compound; symmetry; case; theory; remark; defect formation energy [eV]
WMoB4; R3m; neutral B vacancy (site 3 of 4), 24-atom cell, from the pure elements; DFT (LDA); -; 0.47
rhombohedral BiFeO3; R3c; neutral Bi vacancy, 30-atom cell, from the pure elements; DFT (r2SCAN); doubtful; 5.07
Al6Cu2NiCo; P3m1; neutral Al vacancy (next to 6 Al, 3 Co and 3 Cu), pure-element reservoirs, 30-atom supercell; DFT (LDA); doubtful: it includes the strain energy of another functional's geometry; 3.08
MgCu2-type YPt2; -; neutral Y vacancy, 24-atom supercell, Y-rich conditions; DFT (LDA); -; 2.57
ordered Sn0.125Si0.875; P-43m; neutral Sn-on-Si antisite (next to 4 Si), 32-atom supercell, Sn-rich conditions; DFT-PBE; -; 0.47
ordered In1.5Al0.5O3; R3; neutral In vacancy (site 3 of 3), pure-element reservoirs, 40-atom supercell; DFT-PBEsol; doubtful: it includes the strain energy of another functional's geometry; 8.37
ordered Cs0.5K0.5TlO; P-1; neutral Cs self-interstitial, pure-element reservoirs, 36-atom supercell; AM05; doubtful: it includes the strain energy of another functional's geometry; 1.69
ordered MoS1.75Se0.25; Pm; neutral S vacancy (site 5 of 7), pure-element reservoirs, 24-atom supercell; DFT-PBE; doubtful: it includes the strain energy of another functional's geometry; 3.01
ordered GaSe0.75S0.25; P3m1; neutral Se vacancy (site 1 of 3), pure-element reservoirs, 32-atom supercell; PBE+D3(BJ); -; 2.83
WSTe; P-6m2; neutral S vacancy, pure-element reservoirs, 24-atom supercell; DFT-PBE; doubtful: it includes the strain energy of another functional's geometry; 3.43
In4PAs2Sb; Pmm2; neutral Sb vacancy, 32-atom cell, from the pure elements; SevenNet-0 (machine-learned potential); -; 1.29
TaWMo2; Fm-3m; neutral Ta vacancy, 32-atom cell, from the pure elements; DFT-PBEsol; doubtful; 4.39
ordered Zr0.5Ti0.5Si2; F222; neutral Ti-on-Zr antisite, pure-element reservoirs, 36-atom supercell; SevenNet-0 (machine-learned potential); -; -0.08
hafnium germanate (HfGeO4); I4_1/a; neutral Ge-on-Hf antisite, pure-element reservoirs, 24-atom supercell; DFT-PBEsol; doubtful; 7.80
nickel sulphide (NiS); P-3m1; neutral N interstitial defect, 36-atom supercell, Ni-rich conditions; DFT (r2SCAN); -; 2.28
TiWAl6; P4/mmm; neutral Ti vacancy, 32-atom cell, from the pure elements; DFT (LDA); doubtful: it includes the strain energy of another functional's geometry; 2.97